Computed values

Mg2Ag3Sn2 [No. 71] | DFT-r2SCAN | absorption cross section per particle volume (C_abs/V) for a small sphere immersed in water, 400 to 700 nm: 15 μm²/μm³ | absorption cross section per particle volume (C_abs/V) for a small sphere immersed in water, 700 to 1350 nm: 3.8 μm²/μm³
ScAl7 [No. 225] | DFT-r2SCAN | absorption cross section per particle volume (C_abs/V) for a small sphere immersed in water, 400 to 700 nm: 7.9 μm²/μm³ | absorption cross section per particle volume (C_abs/V) for a small sphere immersed in water, 700 to 1350 nm: 2.3 μm²/μm³
Ca2InBiSb [No. 11] | r2SCAN+rVV10 | absorption cross section per particle volume (C_abs/V) for a small sphere immersed in water, 400 to 700 nm: 20 μm²/μm³ | absorption cross section per particle volume (C_abs/V) for a small sphere immersed in water, 700 to 1350 nm: 7.0 μm²/μm³
AgZn8Ga6 [No. 148] | DFT-r2SCAN | absorption cross section per particle volume (C_abs/V) for a small sphere immersed in water, 400 to 700 nm: 4.7 μm²/μm³ | absorption cross section per particle volume (C_abs/V) for a small sphere immersed in water, 700 to 1350 nm: 1.3 μm²/μm³
Pt2CuAu [No. 12] | DFT-r2SCAN | absorption cross section per particle volume (C_abs/V) for a small sphere immersed in water, 400 to 700 nm: 18 μm²/μm³ | absorption cross section per particle volume (C_abs/V) for a small sphere immersed in water, 700 to 1350 nm: 3.7 μm²/μm³
VZn [No. 123] | DFT-r2SCAN | absorption cross section per particle volume (C_abs/V) for a small sphere immersed in water, 400 to 700 nm: 7.5 μm²/μm³ | absorption cross section per particle volume (C_abs/V) for a small sphere immersed in water, 700 to 1350 nm: 5.0 μm²/μm³
Y8NTe4S3 [No. 166] | DFT-r2SCAN | absorption cross section per particle volume (C_abs/V) for a small sphere immersed in water, 400 to 700 nm: 23 μm²/μm³ | absorption cross section per particle volume (C_abs/V) for a small sphere immersed in water, 700 to 1350 nm: 8.4 μm²/μm³
Sr2Zn2Al [No. 71] | DFT-r2SCAN | absorption cross section per particle volume (C_abs/V) for a small sphere immersed in water, 400 to 700 nm: 22 μm²/μm³ | absorption cross section per particle volume (C_abs/V) for a small sphere immersed in water, 700 to 1350 nm: 5.2 μm²/μm³
Ba2RhPdZn6 [No. 225] | DFT-r2SCAN | absorption cross section per particle volume (C_abs/V) for a small sphere immersed in water, 400 to 700 nm: 14 μm²/μm³ | absorption cross section per particle volume (C_abs/V) for a small sphere immersed in water, 700 to 1350 nm: 11 μm²/μm³
Y7Mg [No. 225] | DFT-r2SCAN | absorption cross section per particle volume (C_abs/V) for a small sphere immersed in water, 400 to 700 nm: 25 μm²/μm³ | absorption cross section per particle volume (C_abs/V) for a small sphere immersed in water, 700 to 1350 nm: 5.4 μm²/μm³
Ag5Se [P-62m] | DFT-r2SCAN | absorption cross section per particle volume (C_abs/V) for a small sphere immersed in water, 400 to 700 nm: 17 μm²/μm³ | absorption cross section per particle volume (C_abs/V) for a small sphere immersed in water, 700 to 1350 nm: 6.3 μm²/μm³
CaNi2Zn9 [No. 141] | DFT-r2SCAN | absorption cross section per particle volume (C_abs/V) for a small sphere immersed in water, 400 to 700 nm: 15 μm²/μm³ | absorption cross section per particle volume (C_abs/V) for a small sphere immersed in water, 700 to 1350 nm: 4.0 μm²/μm³